First-principles data

[r2SCAN+rVV10 on rescaled rev-vdW-DF2 geometries] single Si_Mo defect on a site 4.0 Å under the stepped (321) surface of Mo (remark: the same calculation in rev-vdW-DF2 missed its lab check on pure metals): E_sub (Si replacing Mo, solid Si and Mo as references) = -0.40 eV
[RPBE on rescaled rev-vdW-DF2 geometries] Ru in place of one W atom 5.1 Å below the Si-terminated tetragonal WSi2(112) surface (remark: the same calculation in rev-vdW-DF2 missed its lab check on pure metals): E_sub (Ru replacing W, solid Ru and W as references) = -0.38 eV
[RPBE on rescaled rev-vdW-DF2 geometries] F in place of one N atom 4.3 Å below the TiN(100) surface (remark: the same calculation in rev-vdW-DF2 missed its lab check on pure metals): substitution energy (F taken from gaseous HF minus ½ H2, N returned to gaseous NH3 minus 3/2 H2) = 1.44 eV
[r2SCAN+rVV10 on rescaled rev-vdW-DF2 geometries] Cu substituting for one Si atom at a depth of 4.4 Å in Si-terminated tetragonal MoSi₂(112) (remark: the same calculation in rev-vdW-DF2 missed its lab check on pure metals): E_sub (Cu replacing Si, solid Cu and Si as references) = 1.79 eV
[RPBE on rescaled rev-vdW-DF2 geometries] Pt_Al defect 2.2 Å beneath the Al/Rh-terminated (110) surface of RhAl (remark: the same calculation in rev-vdW-DF2 missed its lab check on pure metals): E_sub (Pt replacing Al, solid Pt and Al as references) = 2.58 eV, seg. energy (ref. like site at depth 4.3 Å, negative favors this site) = -0.02 eV
[r2SCAN+rVV10 on rescaled rev-vdW-DF2 geometries] In_Ni in NiAl(110) (Al/Ni-terminated, site depth 4.2 Å) (remark: the same calculation in rev-vdW-DF2 missed its lab check on pure metals): substitution energy of In for Ni (In referenced to gas-phase InH₃ minus 3/2 H₂, Ni to ferromagnetic bulk Ni) = 1.27 eV
[rev-vdW-DF2] Ni_Si in CoSi(100) (Co/Si-terminated, site depth 0.6 Å) (remark: this method missed its lab check on pure metals; the clean slab may be magnetic): ΔE_subst with ferromagnetic Ni(s) as source and Si(s) as sink = 1.52 eV
[PBEsol on r2SCAN geometries] Al on Ta's site in amorphous Ta50C25N25, mean over sites (remark: not checked against measurements; a learned potential made the glass): substitution energy relative to bulk Al and bulk Ta = 1.13 eV
[r2SCAN+rVV10 on rescaled rev-vdW-DF2 geometries] Sb substituting for one Si atom 2.1 Å beneath the Ru/Si-terminated (110) surface of CsCl-type RuSi (remark: the same calculation in rev-vdW-DF2 missed its lab check on pure metals): substitutional impurity formation energy (μ_Sb set by gaseous SbH₃ minus 3/2 H₂, μ_Si by bulk solid Si) = 1.28 eV, seg. energy (ref. like site at depth 4.2 Å, negative favors this site) = -0.10 eV
[r2SCAN+rVV10 on rescaled rev-vdW-DF2 geometries] substitutional I at the Ti site 5.1 Å below the Si/Ti-terminated Ti5Si3(0001) surface, iodine relaxes away from the ideal site (remark: the same calculation in rev-vdW-DF2 missed its lab check on pure metals; the slab may have a lower magnetic state; a whole plane shifted sideways, so it may depend on the slab's size): I-for-Ti substitutional energy with μ(I) = E(HI, gas) − ½E(H₂, gas) and μ(Ti) = E(solid Ti) per atom = 3.85 eV
[rev-vdW-DF2] Mo_Nb in NbSi₂(101̄2) (Si-terminated, site depth 3.3 Å) (remark: this method missed its lab check on pure metals): E_sub (Mo replacing Nb, solid Mo and Nb as references) = 0.32 eV, seg. energy (ref. like site at depth 4.1 Å, negative favors this site) = -0.02 eV
[rev-vdW-DF2] Si in place of one Zr atom 4.3 Å below the Si-terminated ZrSi2(021) surface, axes c < a < b (remark: this method missed its lab check on pure metals): E_sub (Si replacing Zr, solid Si and Zr as references) = 4.62 eV
[r2SCAN+rVV10 on rescaled rev-vdW-DF2 geometries] F_Ni in the outermost plane of δ-Ni₂Si(100) (Ni termination), axes b < a < c, F relaxes off the site (remark: the same calculation in rev-vdW-DF2 missed its lab check on pure metals; the clean slab may be magnetic): energy to replace nickel with fluorine, using ferromagnetic solid nickel and gas-phase HF minus ½ H₂ as reservoirs = -0.90 eV
[RPBE on r2SCAN geometries] Si_Ti substitutional defect in amorphous Ti₄₂C₁₇N₄₁, mean over sites (remark: not checked against measurements; a learned potential made the glass): substitution energy relative to bulk Si and bulk Ti = 2.25 eV
[RPBE on r2SCAN geometries] Y_Ti substitutional defect in amorphous TiN, mean over sites (remark: not checked against measurements; a learned potential made the glass): substitution energy relative to bulk Y and bulk Ti = 0.42 eV
[r2SCAN+rVV10 on rescaled rev-vdW-DF2 geometries] single Hf_Rh defect on a site 4.5 Å under the stepped (211) surface of Rh (remark: the same calculation in rev-vdW-DF2 missed its lab check on pure metals; the slab may have a lower magnetic state): E_sub (Hf replacing Rh, solid Hf and Rh as references) = -2.38 eV
[RPBE on rescaled rev-vdW-DF2 geometries] F in place of one Ir atom 3.8 Å below the Ir(100) surface (remark: the same calculation in rev-vdW-DF2 missed its lab check on pure metals; the real surface reconstructs, unlike this one): F-for-Ir substitutional energy with μ(F) = E(HF, gas) − ½E(H₂, gas) and μ(Ir) = E(solid Ir) per atom = 4.66 eV
[r²SCAN] Ir_W substitutional defect in amorphous W₅₀Si₂₀N₃₀, mean over sites (remark: not checked against measurements; a learned potential made the glass; the glass settled further at some sites): substitution energy relative to bulk Ir and bulk W = 0.55 eV
[r2SCAN+rVV10 on rescaled rev-vdW-DF2 geometries] S in place of one Si atom 4.9 Å below the Ni/Si-terminated NiSi(111) surface, axes b < a < c (remark: the same calculation in rev-vdW-DF2 missed its lab check on pure metals): substitution energy ΔE_sub (S reservoir: H₂S gas minus H₂, Si reservoir: solid Si) = 1.01 eV
[RPBE on rescaled rev-vdW-DF2 geometries] N in place of one Ta atom 0.9 Å below the N-terminated ε-TaN(10-11) surface, N relaxes off the site (remark: the same calculation in rev-vdW-DF2 missed its lab check on pure metals; metastable, as a structure with a displaced host atom lies over 1 eV lower): substitutional impurity formation energy (μ_N set by gaseous NH₃ minus 3/2 H₂, μ_Ta by bulk solid Ta) = 3.94 eV, seg. energy (ref. like site at depth 3.3 Å, negative favors this site) = -1.89 eV
[r²SCAN] W_Ta substitutional defect in amorphous Ir₄₅Ta₅₅, mean over sites (remark: not checked against measurements; a learned potential made the glass; only 2 sites gave a value): substitution energy relative to bulk W and bulk Ta = 0.35 eV
[rev-vdW-DF2] one P-for-Al substitution 4.0 Å deep in Al₃Ti(110) with Al termination (remark: this method missed its lab check on pure metals): substitutional impurity formation energy (μ_P set by gaseous PH₃ minus 3/2 H₂, μ_Al by bulk solid Al) = -1.05 eV
[BEEF-vdW on rescaled rev-vdW-DF2 geometries] single F-for-Ti substitution 4.2 Å under the Al-terminated (110) face of γ-phase TiAl, indices of the four-atom cell, F relaxes off the site (remark: the same calculation in rev-vdW-DF2 missed its lab check on pure metals): F-for-Ti substitutional energy with μ(F) = E(HF, gas) − ½E(H₂, gas) and μ(Ti) = E(solid Ti) per atom = 1.70 eV
[rev-vdW-DF2] O_Ru in Ru(101̄1) (site depth 0.3 Å), O relaxes off the site (remark: this method missed its lab check on pure metals; metastable, as the impurity lies lower away from the site): substitution energy ΔE_sub (O reservoir: H₂O gas minus H₂, Ru reservoir: solid Ru) = 0.76 eV, seg. energy (ref. like site at depth 4.4 Å, negative favors this site) = -3.02 eV